Calculated properties

MS2 gives potassium strontium tin telluride (K2SrSnTe4) (I-42m, tetragonal) a calculated minimum vertical band gap of 1.431 eV. HSEsol predicts that Cs2NbO3F (I4mm, tetragonal) (at the lattice parameters of Rb2NbO3F) has a calculated minimum vertical band gap of 3.842 eV. r2SCAN+D3(BJ) predicts that HgNO2 (P21/c) (at 3 GPa) has a calculated minimum vertical band gap of 2.071 eV. PBEsol predicts that Li2O (lithium oxide) (P42/mnm, tetragonal) (+1.5% strain applied along the [100] axis) has a calculated minimum vertical band gap of 3.507 eV. DD-r2SCANH gives GaO (gallium monoxide) (Immm, orthorhombic) a calculated minimum vertical band gap of 3.762 eV. MN12-SX gives Cd2Zn4S2TeSe3 (C2, monoclinic) (at the lattice parameters of Mg2Zn4S2TeSe3) a calculated minimum vertical band gap of 1.943 eV. GFN1-xTB (tight binding) predicts that B2NP (P-4m2, tetragonal) (-3% isotropic strain within the (110) plane) has a calculated minimum vertical band gap of 3.074 eV. HSE06 predicts that strontium magnesium zinc fluoride (SrMgZn2F8) (Cmmm, orthorhombic) (+2.4% isotropic strain within the (001) plane) has a calculated minimum vertical band gap of 7.223 eV. r2SCAN+D3(BJ) predicts that chalcopyrite cadmium tin phosphide (under +3% shear between [110] and [001]) has a calculated minimum vertical band gap of 0.780 eV. In experiments on unstrained CdSnP2 (chalcopyrite, I-42d), the band gap is 1.16 eV. HSE06 gives Ga2AlBN4 (P-42m, tetragonal) (-0.75% isotropic strain within the (001) plane) a calculated minimum vertical band gap of 4.314 eV. r²SCAN predicts that PbTiO3 (R3m) (on the lattice of PbHfO3) has a calculated minimum vertical band gap of 3.262 eV. r2SCAN+D3(BJ) predicts that ZnHgTi2O6 (R3) (+2.4% uniaxial strain along [0001]) has a calculated minimum vertical band gap of 2.861 eV. HSE06 predicts that Na2GeN2 (I4/mmm, tetragonal) (+1.5% isotropic strain within the (100) plane) has a calculated minimum vertical band gap of 1.557 eV, an E(ε) − E(0) of 2.755 meV/atom and a direction-averaged in-plane stress σip (positive for tension) of 1.725 GPa. PBEsol+D3(BJ) predicts that ordered Ga0.5Al0.5Se0.5S0.5 (P3m1, trigonal) (-1% isotropic strain within the (0001) plane) has a calculated minimum vertical band gap of 1.922 eV. B3PW91 predicts that Al3PAsSb (P3m1, trigonal) (+1.6% isotropic strain within the (11-20) plane) has a calculated minimum vertical band gap of 1.548 eV. HSE06+D3 predicts that GeIBr2 (C2/m, monoclinic) (at a pressure of 6 GPa) has a calculated minimum vertical band gap of 2.997 eV.